First-principles data

At the RPBE level, the (2 1 0) antiphase boundary with Os excess and displacement vector 1/2[1 -1 1] in CsCl-structured OsAl (remark: not checked against measurements) shows an APB formation energy per unit area, elemental Al as the reservoir of 1.003 J/m^2.

According to RPBE, the (2 1 0) antiphase boundary with Ru excess and displacement vector 1/2[1 -1 1] in CsCl-structured RuAl (remark: not checked against measurements) has an APB formation energy per unit area, elemental Al as the reservoir of 1.545 J/m^2.